Simulation summary

PbGe3Si (space group Imm2), -1.5% uniaxial strain along [010]
functional: r2SCAN meta-GGA
average DOS within approximately ±0.2 eV of the Fermi level: 0.067 states/eV per atom
elastic strain energy: 1.651 meV/atom
uniaxial stress σ (positive in tension): -1.415 GPa

Ga2NSb (space group Pmc21, orthorhombic), -1.2% [100] uniaxial strain
functional: optPBE-vdW
average DOS within approximately ±0.2 eV of the Fermi level: 0.246 states/eV per atom
elastic strain energy: 0.641 meV/atom
uniaxial stress σ (positive in tension): -0.910 GPa

LaPt5Al2 (space group I4/mmm, tetragonal)
functional: DFT-LDA
average DOS within approximately ±0.2 eV of the Fermi level: 0.280 states/eV per atom

AgLaSn (space group P4/nmm, tetragonal)
functional: HISS+SOC
average DOS within approximately ±0.2 eV of the Fermi level: 0.224 states/eV per atom

Au3AgZn4 (space group R-3m, rhombohedral), +1.12% shear, axes [0001] and [11-20]
functional: r2SCAN meta-GGA
average DOS within approximately ±0.2 eV of the Fermi level: 0.229 states/eV per atom
elastic strain energy: 0.074 meV/atom
σ_shear: 0.176 GPa

Mo4Ag (space group I4/m)
functional: rev-vdW-DF2
average DOS within approximately ±0.2 eV of the Fermi level: 0.953 states/eV per atom

Mn3Pt2 (space group P4/mmm, tetragonal), -2% [100] uniaxial strain
functional: WC
remark: not the ground state; doubtful
average DOS within approximately ±0.2 eV of the Fermi level: 0.795 states/eV per atom
spin polarization near E_F: 10.44 %
highest spin moment of any atom: 3.782 μB

Sc2ZnAl3 (space group Pmm2, orthorhombic)
functional: HSE12s
average DOS within approximately ±0.2 eV of the Fermi level: 0.351 states/eV per atom

HfFeIrIn (space group F-43m), +1.2% biaxial strain in the (110) plane
functional: r2SCAN meta-GGA
average DOS within approximately ±0.2 eV of the Fermi level: 0.177 states/eV per atom
average Fermi velocity: 2.037 10⁵ m/s
elastic strain energy: 5.378 meV/atom
average in-plane stress (tensile positive): 4.367 GPa

Mg3Zr2Ru (space group P4/mmm)
functional: optB88-vdW
average DOS within approximately ±0.2 eV of the Fermi level: 0.951 states/eV per atom

YRh2B2 (space group Fddd, orthorhombic), using the CaRh2B2 cell parameters
functional: DFT (PBEsol)
average DOS within approximately ±0.2 eV of the Fermi level: 0.444 states/eV per atom

NiCoO2 (space group R-3m, rhombohedral), using the PtCoO2 cell parameters
functional: r2SCAN meta-GGA
average DOS within approximately ±0.2 eV of the Fermi level: 0.608 states/eV per atom
average Fermi velocity: 1.678 10⁵ m/s
spin polarization near E_F: -58.11 %
highest spin moment of any atom: 1.066 μB

Ca2VO4 (space group I4/mmm, tetragonal)
functional: TM
average DOS within approximately ±0.2 eV of the Fermi level: 0.313 states/eV per atom
spin polarization near E_F: 86.84 %
highest spin moment of any atom: 0.846 μB

PdSb2 (space group Pnnm, orthorhombic), -1.2% [010] uniaxial strain
functional: WC
average DOS within approximately ±0.2 eV of the Fermi level: 0.383 states/eV per atom
elastic strain energy: 1.245 meV/atom
uniaxial stress σ (positive in tension): -1.572 GPa

GaAs (space group P63/mmc, hexagonal), using the AlAs cell parameters
functional: HSE06 hybrid DFT
average DOS within approximately ±0.2 eV of the Fermi level: 0.305 states/eV per atom
average Fermi velocity: 8.665 10⁵ m/s

TiAl (space group Cm, monoclinic)
functional: r²SCAN+rVV10
average DOS within approximately ±0.2 eV of the Fermi level: 0.465 states/eV per atom

AuPbBi (space group P3m1, trigonal), using the AuSnBi cell parameters
functional: HSE06 hybrid DFT
average DOS within approximately ±0.2 eV of the Fermi level: 0.431 states/eV per atom
average Fermi velocity: 11.08 10⁵ m/s

LiO8 (space group F222, orthorhombic)
functional: r2SCAN meta-GGA
average DOS within approximately ±0.2 eV of the Fermi level: 0.286 states/eV per atom

D019 Ti3In
functional: HISS
average DOS within approximately ±0.2 eV of the Fermi level: 0.384 states/eV per atom

La2Ru4ZnGe3 (space group P-4m2)
functional: MS1
average DOS within approximately ±0.2 eV of the Fermi level: 0.436 states/eV per atom

Y4RuZn3 (space group P4/mmm, tetragonal)
functional: r2SCAN meta-GGA
average DOS within approximately ±0.2 eV of the Fermi level: 0.736 states/eV per atom

NbS (space group I41md, tetragonal)
functional: HSE03
average DOS within approximately ±0.2 eV of the Fermi level: 0.499 states/eV per atom
average Fermi velocity: 4.915 10⁵ m/s

TiP-type ZrAs (space group P63/mmc, hexagonal)
functional: rev-vdW-DF2
average DOS within approximately ±0.2 eV of the Fermi level: 0.321 states/eV per atom

BaRh (space group P63/mmc, hexagonal)
functional: HSE06 hybrid DFT
average DOS within approximately ±0.2 eV of the Fermi level: 0.424 states/eV per atom
average Fermi velocity: 7.170 10⁵ m/s
Voigt–Reuss–Hill shear modulus: 15.91 GPa
Young's modulus E in the Hill approximation: 43.00 GPa
c11: 61.22 GPa
c12: 31.63 GPa

SrMg2Lu (space group P4/mmm, tetragonal)
functional: HSE06 hybrid DFT
average DOS within approximately ±0.2 eV of the Fermi level: 0.715 states/eV per atom

NbTiSi4 (space group Amm2, orthorhombic)
functional: DFT (PBEsol)
average DOS within approximately ±0.2 eV of the Fermi level: 0.425 states/eV per atom
Voigt–Reuss–Hill shear modulus: 101.9 GPa
Young's modulus E in the Hill approximation: 250.6 GPa
intraband plasma frequency ω_p (isotropic average): 3.912 eV
ρ_0λ averaged over transport directions: 15.11 10⁻¹⁶ Ω m²
VRH Poisson's ratio: 0.230

B11 TiAu (space group P4/nmm), +2.4% uniaxial strain along [001]
functional: DFT (PBEsol)
average DOS within approximately ±0.2 eV of the Fermi level: 0.518 states/eV per atom
average Fermi velocity: 4.326 10⁵ m/s
elastic strain energy: 3.583 meV/atom
uniaxial stress σ (positive in tension): 2.736 GPa

Sr2Pd2Ag (space group Immm)
functional: HSE06 hybrid DFT
average DOS within approximately ±0.2 eV of the Fermi level: 0.270 states/eV per atom
Voigt–Reuss–Hill shear modulus: 20.30 GPa
Young's modulus E in the Hill approximation: 53.92 GPa
VRH Poisson's ratio: 0.328
longitudinal acoustic velocity (polycrystalline average): 3.466 km/s
transverse sound velocity v_t of the polycrystalline aggregate: 1.754 km/s

InSn (space group P4/mmm, tetragonal)
functional: HISS
average DOS within approximately ±0.2 eV of the Fermi level: 0.421 states/eV per atom
average Fermi velocity: 12.66 10⁵ m/s

HfIr2 (space group Cmmm, orthorhombic)
functional: r2SCAN meta-GGA
average DOS within approximately ±0.2 eV of the Fermi level: 0.557 states/eV per atom

BaGeF (space group R-3m)
functional: DFT (PBEsol)
average DOS within approximately ±0.2 eV of the Fermi level: 0.104 states/eV per atom
Voigt–Reuss–Hill shear modulus: 29.24 GPa
Young's modulus E in the Hill approximation: 74.25 GPa
c11: 93.15 GPa
c12: 38.53 GPa
c13: 32.28 GPa

Sc2TiGaO (space group P4/mmm)
functional: HSE06 hybrid DFT
average DOS within approximately ±0.2 eV of the Fermi level: 0.456 states/eV per atom
spin polarization near E_F: -1.83 %
Voigt–Reuss–Hill shear modulus: 65.55 GPa
Young's modulus E in the Hill approximation: 164.7 GPa
c11: 212.5 GPa
c12: 34.45 GPa